tetragonal Cr5SiB2 (I4/mcm, #140) / DFT (r2SCAN) / net moment 0.00 μB per atom
orthorhombic V2LiN3 (Cmcm, #63) / DFT (r2SCAN) (remark: the magnetic order is undecided) / net moment 0.00 μB per atom